DFT results

r²SCAN run on La1.25Gd0.75O3 [P-3m1], random alloy finished: average La–O bond length = 2.52 angstrom, average Gd–O bond length = 2.45 angstrom
r²SCAN run on Nb2 Pt3 [Immm, #71], neutral Pt-site vacancy (V_Pt), site 4i at 0 0 0.2, Pt-rich finished: E_f (unrelaxed) = 2.62 eV, variation of the total magnetic moment = 0.0 Bohr magnetons
r²SCAN run on Hf3 N2 O3(0 1 0) [Cmcm, #63], terminated by 2 O over 2 Hf, from the bulk band edges finished: E_vac − E_CBM = 2.69 eV
r²SCAN run on La2 Mo1 O6(1 0 1) [I-42m, #121], terminated by La over O, from the bulk band edges finished: E_vac − E_CBM = 2.05 eV
r²SCAN run on orthorhombic copper germanium selenide [Imm2, #44], single iron impurity atom (remark: it replaces Ge; with a chemical potential of 0.0 eV for the replaced atom) finished: solution energy relative to the elemental solute = -0.20 eV
r²SCAN+rVV10 with HSE06 band edges run on Mg2 Se1 Te1 [P3m1, #156], Mn on the Mg site (Mn_Mg), site 1b at 1/3 2/3 0.46 finished: emission FWHM at room temperature for electron capture in charge state +1 = 0.27 eV
r²SCAN run on Mo1 Nb2 Rh1(1 0 1) [P4/mmm, #123], terminated by Mo over Nb and, on the other side, terminated by Nb over Rh finished: average surface formation energy = 2.59 J m-2, azimuthally averaged mean surface stress (tensile > 0) = 2.6 N/m
r²SCAN+rVV10 run on C15H10AgN5O4 [P21] finished: monolayer thickness excluding van der Waals radii = 18.03 angstrom, strain ε of the layer when freed from the bulk = 0.0 %, bulk layer spacing d = 16.72 angstrom, minimum interlayer atom–atom distance = 2.37 angstrom
r²SCAN run on Al2 Cu1 Ir1(0 0 1) [Cmme, #67], terminated by half a plane of Cu over Al finished: perpendicular relaxation of the outermost copper atoms away from the slab's central plane = -0.25 angstrom
HSE run on B1 F1 N2 Sr2(1 0 0) [Pnma, #62], terminated by Sr over F, from the bulk band edges finished: valence band maximum below the vacuum level = 3.46 eV
DD-RSH-CAM run on 3R β-copper(I) thiocyanate, H at an interstitial site (H_i) finished: donor level (+/0) above Ev = 1.09 eV, donor level (+/0) below Ec = 3.60 eV, acceptor level (0/-) above Ev = 2.05 eV, acceptor level (0/-) below Ec = 2.64 eV
r²SCAN run on La3In4Ge [I4/mcm], dilute Sr solute (remark: it replaces La; with a chemical potential of -1.04 eV for the replaced atom) finished: solution energy relative to the elemental solute = -0.18 eV
HSE run on Ba1 Nd2 Ni1 O5(0 1 0) [Immm, #71], terminated by 2 O over BaNd2NiO, from the bulk band edges (remark: 4f levels left out) finished: valence band maximum below the vacuum level = 6.05 eV
r²SCAN run on C1 Ga1 Sc3(1 1 1) [Pm-3m, #221], terminated by half a plane of C over Sc3Ga finished: specific surface energy = 2.23 J m-2
HSE run on La2SiO5 (lanthanum oxyorthosilicate) [P2_1/c, #14], (0 1 0) facet, terminated by O over La, from the bulk band edges finished: valence band maximum below the vacuum level = 6.87 eV
r²SCAN run on rock-salt yttrium nitride [Fm-3m, #225], neutral N-site vacancy (V_N), N-rich finished: E_f = 2.89 eV
PBE0 run on beta-silicon nitride, Hf-vacancy pair (Hf_Si–V_Si) (remark: the host may rearrange around Hf_Si–v_Si(-1); Hf_Si–v_Si can rearrange into a lower defect; v_Si can rearrange into a lower defect) finished: pairing energy (positive means attraction) for (Hf_Si–V_Si)⁻ from Hf_Si⁰ + V_Si⁻ = 1.54 eV
r²SCAN run on Ge3 La2 Zn6 [P-62m, #189], single arsenic impurity atom (remark: it replaces Ge; with a chemical potential of -0.32 eV for the replaced atom) finished: solution energy relative to the elemental solute = -0.52 eV
r²SCAN run on Ba1 Pd2 S4 [P2_1/m, #11], neutral Pd-site vacancy (V_Pd), site 2e at 0.52 0.25 0.01, Pd-rich finished: variation of the total magnetic moment = 0.0 Bohr magnetons
r²SCAN+rVV10 run on Ag1 As1 In2 Te2(0 0 1) [I-4m2, #119], terminated by half a plane of Ag over Te finished: specific surface energy = 0.32 J m-2
r²SCAN run on alpha-quartz SiO2 [P3221], C on Si's site next to C on Si's site (remark: the host may rearrange around C_Si–C_Si(-1); the host may rearrange around C_Si–C_Si(-2); some electrons of C_Si–C_Si(-2) may be the host's own) finished: double acceptor level (-/2-) above Ev = 6.07 eV
r²SCAN+rVV10 run on Cu1 S5 Sn2 Ti1(0 0 1) [Cmc2_1, #36], terminated by S over Sn and, on the other side, terminated by SnS over S finished: average surface formation energy = 0.42 J m-2, azimuthally averaged mean surface stress (tensile > 0) = 0.4 N/m
HSE run on Ag4SiO4 (silver orthosilicate) [P4_2/n, #86], Sr on the Ag site (Sr_Ag) (remark: further charges may be stable) finished: transition level (+/-) above Ev = 1.69 eV, transition level (+/-) below Ec = 0.16 eV
r²SCAN on a learned potential's paths run on Ca2V2O7 [P-1], Ca migration by the vacancy mechanism, charge: 2, path: the easiest finished: diffusion energy barrier = 1.27 eV